Computed values

We ran r²SCAN+rVV10 on Y$_{2}$FeS$_{4}$ in Fd$\bar{3}$m and found that its magnetic moment per atom is 0.00 μ_B/atom.
When Si$_{2}$S$_{5}$ in Cmcm is calculated with r²SCAN+rVV10, the magnetic moment per atom is 0.00 μ_B/atom.
When TaB6 in P-3m1 is calculated with r2SCAN, the magnetic moment per atom is 0.00 μ_B/atom.
We ran r2SCAN on Mo$_{5}$N$_{4}$ in P$\bar{3}$1m and found that its magnetic moment per atom is 0.00 μ_B/atom.
We ran r2SCAN on GaGeMn3Y in P-6m2, No. 187 and found that its magnetic moment per atom is 0.00 μ_B/atom.
When Ni2V2O7 in Fdd2 is calculated with r²SCAN+U, the magnetic moment per atom is 0.00 μ_B/atom.
We ran r²SCAN+rVV10 on TaSe in P$\bar{3}$m1 (remark: the magnetic order is undecided) and found that its magnetic moment per atom is 0.04 μ_B/atom.
We ran r2SCAN on La$_{2}$SiO$_{4}$ in P2$_{1}$ and found that its magnetic moment per atom is 0.00 μ_B/atom.
When Cs$_{23}$Ti$_{12}$O$_{35}$ in Cm is calculated with r²SCAN+U (remark: the magnetic order is undecided), the magnetic moment per atom is 0.01 μ_B/atom.
We ran r²SCAN+rVV10 on elpasolite Cs$_{2}$KEuF$_{6}$ (remark: the magnetic order is undecided) and found that its magnetic moment per atom is 0.60 μ_B/atom.
We ran r2SCAN on MgHf$_{2}$Ta$_{2}$C$_{2}$ in P3m1 and found that its magnetic moment per atom is 0.00 μ_B/atom.
We ran r²SCAN+rVV10 on Ni2SbP in Pmmn and found that its magnetic moment per atom is 0.00 μ_B/atom.
When Ce$_{4}$Os$_{3}$ in C2/m is calculated with r2SCAN, the magnetic moment per atom is 0.00 μ_B/atom.
We ran r2SCAN on Li$_{7}$SbTe$_{2}$ in Imm2 and found that its magnetic moment per atom is 0.00 μ_B/atom.
We ran r2SCAN on RbBa3Ni2Ir2O12 in P-6m2 (remark: the magnetic order is undecided) and found that its magnetic moment per atom is 0.35 μ_B/atom.
When SrCa$_{4}$Si$_{2}$ in P2$_{1}$/m is calculated with r2SCAN (remark: the magnetic order is undecided), the magnetic moment per atom is 0.06 μ_B/atom.